Computed values

- Sc2RuBi in #123: r²SCAN a-axis length 3.264 Å, c-axis lattice parameter 7.956 Å, volumetric mass density 7.837 g cm⁻³, ⟨dNN⟩ 2.894 Å, shortest interatomic distance 2.771 Å
- Zn6S5Se in #8: HSE06 a-axis length 6.700 Å, unit cell dimension b 3.868 Å, c-axis lattice parameter 19.09 Å
- FeRhNi2 in #123, Cu atom occupying a Fe lattice site, Cu doping level: 25%: PBEsol a-axis length 3.566 Å, c-axis lattice parameter 3.620 Å, average bond length at the dopant site (12 nearest neighbors) 2.545 Å, ΔV_atom/V_atom -0.414 %
- ordered Ge0.125Si0.875 in #166: r²SCAN a-axis length 4.906 Å, c-axis lattice parameter 24.82 Å
- ordered Fe3Ga0.5Al0.5 in #123, Ni atom occupying a Fe lattice site (next to 4 Al and 8 Fe), Ni doping level: 8.33%: r²SCAN a-axis length 3.583 Å, c-axis lattice parameter 7.487 Å, average bond length at the dopant site (12 nearest neighbors) 2.569 Å, ΔV_atom/V_atom -0.548 %
- Hf4NiSi in #97, Mn atom occupying a Ni lattice site, on 1 of 4 sublattice sites: r²SCAN a-axis length 6.420 Å, c-axis lattice parameter 5.321 Å, average bond length at the dopant site (10 nearest neighbors) 2.711 Å, ΔV_atom/V_atom 0.160 %
- Zr4PtCu in #123: r²SCAN a-axis length 3.307 Å, c-axis lattice parameter 10.84 Å, volumetric mass density 8.739 g cm⁻³, ⟨dNN⟩ 2.876 Å, shortest interatomic distance 2.875 Å
- PdZn3 in Pm-3m: r²SCAN a-axis length 3.819 Å, volumetric mass density 9.021 g cm⁻³, ⟨dNN⟩ 2.700 Å, shortest interatomic distance 2.700 Å
- Ga4Al2P3Sb3 in P3m1, Ge substituting for Ga (site 2 of 4), 1 in 12: r²SCAN a-axis length 4.120 Å, c-axis lattice parameter 20.14 Å, average bond length at the dopant site (4 nearest neighbors) 2.561 Å, ΔV_atom/V_atom 0.527 %
- Co3Ag2Cu3 in #8: PBEsol a-axis length 8.752 Å, unit cell dimension b 2.603 Å, c-axis lattice parameter 8.915 Å
- BaB2GeO6 in #148, Al atom occupying a B lattice site, Al doping level: 12.5%: HSE06 a-axis length 4.843 Å, c-axis lattice parameter 17.67 Å, average bond length at the dopant site (3 nearest neighbors) 1.754 Å, ΔV_atom/V_atom 2.038 %
- Ta5Al3 in #65, W atom occupying a Ta lattice site (site 1 of 3), on 1 of 20 sublattice sites: r²SCAN a-axis length 8.553 Å, unit cell dimension b 8.700 Å, c-axis lattice parameter 3.637 Å, average bond length at the dopant site (12 nearest neighbors) 2.891 Å, ΔV_atom/V_atom -0.575 %
- Pb4S3Se in Pmmm: rVV10 a-axis length 4.300 Å, unit cell dimension b 6.088 Å, c-axis lattice parameter 8.605 Å
- CaCuZnAl in #160: r²SCAN a-axis length 4.255 Å, c-axis lattice parameter 15.34 Å
- TaMn2Al in Fm-3m: PBEsol a-axis length 5.927 Å, volumetric mass density 10.14 g cm⁻³, ⟨dNN⟩ 2.567 Å, Ta–neighbour distance averaged over the 8 closest atoms 2.567 Å
- CsCl-type CsAu in Pm-3m, Hg substituting for Au, 1 in 16: r²SCAN a-axis length 4.295 Å, average bond length at the dopant site (8 nearest neighbors) 3.856 Å, ΔV_atom/V_atom 1.120 %